First-principles data

Q: What does PET-MAD-S 1.6+D3(BJ) (machine-learned potential) give for Po2As2Se (R-3m)?
A: The C44 is 25.53 GPa and the polycrystalline Poisson's ratio ν (Hill average) is 0.299.

Task: estimate the MACE-MPA-0 (machine-learned potential) result for Ba3Sb2P (P-62m).
Answer: C44 19.26 GPa, polycrystalline Poisson's ratio ν (Hill average) 0.280, v_L (polycrystal) 3.338 km s⁻¹, transverse sound velocity v_t of the polycrystalline aggregate 1.844 km s⁻¹ and Debye temperature (elastic) 179.0 K